Within PBEsol, Al4SbBi3 [P-43m] is found to have a lowest optical-branch frequency at the BZ center (negative for an imaginary mode) of 39.49 cm-1.